DFT results

- amorphous Ga-Zn-O with Ga:Zn = 1:1, O atom (bonded to 2 Ga and 1 Zn; 2.51 Å from the defect) at an O vacancy (charge 0; the missing O was bonded to 2 Ga and 2 Zn; nearest metals Ga at 1.4 Å, Ga at 1.6 Å, Zn at 2.3 Å, Zn at 2.8 Å and Zn at 2.9 Å): r2SCAN meta-GGA (remark: such values missed their lab check; a learned potential made the glass) ¹⁷O C_Q 5.29 MHz, η$_{Q}$ 0.57
- amorphous-phase InGaZnO$_{4}$, O atom (bonded to 2 In and 1 Ga; to 2 In and 1 Zn without the defect; 2.69 Å from the defect) at interstitial H (charge -1; as a hydroxyl; nearest metals Ga at 2.3 Å, In at 2.4 Å, Ga at 2.4 Å, Ga at 2.6 Å and In at 3.0 Å): LAK on r²SCAN geometries (remark: such values missed their lab check; a learned potential made the glass; metals trap two of the electrons, and in HSE06 such forms are almost never as stable as charge +1; includes a lasting rearrangement of the glass) ¹⁷O C_Q 2.93 MHz
- amorphous 2:1:2 indium-gallium-zinc oxide, O atom (bonded to 3 In at 2.07 to 2.13 Å), defect-free, quenched sample 4: HSE06 on r²SCAN geometries (remark: such values missed their lab check; a learned potential made the glass; the sign means little, as η is near 1) ¹⁷O C_Q 5.19 MHz
- amorphous-phase In$_{2}$O$_{3}$, O atom (bonded to 3 In at 2.06 to 2.23 Å), defect-free, quenched sample 3: r2SCAN meta-GGA (remark: such values missed their lab check; a learned potential made the glass; the sign means little, as η is near 1) ¹⁷O C_Q 1.87 MHz, η$_{Q}$ 0.92
- amorphous 2:1:1 indium-gallium-zinc oxide, O atom (bonded to 1 In and 2 Ga at 1.84 to 2.31 Å), defect-free, quenched sample 5: r2SCAN meta-GGA (remark: such values missed their lab check; a learned potential made the glass) ¹⁷O C_Q 4.32 MHz, η$_{Q}$ 0.19
- amorphous In-Zn-O with In:Zn = 2:1, O atom (bonded to 1 In and 2 Zn; 3.51 Å from the defect) at an O vacancy (charge 0; the missing O was bonded to 2 In and 2 Zn; nearest metals In at 1.7 Å, Zn at 2.2 Å, In at 2.4 Å, Zn at 2.6 Å and Zn at 3.3 Å): LAK on r²SCAN geometries (remark: such values missed their lab check; a learned potential made the glass) ¹⁷O C_Q 4.72 MHz
- amorphous 1:1:2 indium-gallium-zinc oxide, O atom (bonded to 1 In, 1 Ga and 1 Zn; 3.02 Å from the defect) at interstitial H (charge -1; as H on metal; nearest metals Zn at 1.7 Å, In at 1.9 Å, Ga at 2.9 Å, Zn at 3.4 Å and Zn at 3.5 Å): LAK on r²SCAN geometries (remark: such values missed their lab check; a learned potential made the glass; usually not the lowest form at this charge; the sign means little, as η is near 1) ¹⁷O C_Q 3.13 MHz
- amorphous 10:1:1 indium-gallium-zinc oxide, O atom (of a hydroxyl; neighbours Ga at 2.00 Å (which has 6 O), In at 2.17 Å (4 O); H at 0.970 Å; 0.97 Å from the defect) at interstitial H (charge -1; as a hydroxyl; nearest metals In at 2.6 Å, Ga at 2.6 Å, Ga at 2.8 Å, In at 2.8 Å and In at 3.1 Å): LAK on r²SCAN geometries (remark: such values missed their lab check; a learned potential made the glass; it may ionize in a larger cell; metals trap two of the electrons, and in HSE06 such forms are almost never as stable as charge +1; includes a lasting rearrangement of the glass; the sign means little, as η is near 1) ¹⁷O C_Q -7.35 MHz, η$_{Q}$ 0.79